The reaction MoCl5 → MoCl4* + Cl* at a full inhibitor layer of benzotriazole (bound by benzotriazole → C6H4N3* + ½ H2; 5.0 per nm²), less one molecule per cell, on bare TiN(100) surface (simulation cell cross-section 1.78 nm²) was studied in r2SCAN+rVV10, where its atoms-in-molecules (AIM) charge of the reacting Ti atom at the transition state equals 1.91 e, its atoms-in-molecules (AIM) charge of the reacting Mo atom at the transition state equals 1.63 e and its atoms-in-molecules (AIM) charge of the reacting Cl atom at the transition state equals -0.65 e.